wurtzite GaN in P63mc, F on N's site next to F on N's site, charge +1, spin 1/2, about C1 symmetry, nucleus: Ga with 3 N at 1.95 to 1.99 Å, with the most spin | HSE (remark: this charge is never the stable one) | quadrupole coupling eQVzz/h of ⁶⁹Ga 23.4 MHz | field-gradient asymmetry η 0.74 | net spin on the atom (in its Voronoi cell) 0.223 electrons | net s spin on the atom (in its PAW sphere) 0.057 electrons | net p spin on the atom (in its PAW sphere) 0.077 electrons | net d spin on the atom (in its PAW sphere) 0.005 electrons